First-principles data

When Mg₂NbO₂F₃ (Pnma, no. 62) is calculated with HSE06, the theoretical min. direct gap is 0.76 eV.

We ran Boltzmann equation in r2SCAN on TaP (I4₁md, no. 109) (temperature: 300) and found that its mean relative phonon linewidth at room temperature (BTE, r2SCAN) is 0.14 % and its relative coherence contribution to the lattice thermal conductivity at room temperature (BTE, r2SCAN) is 0.17 %.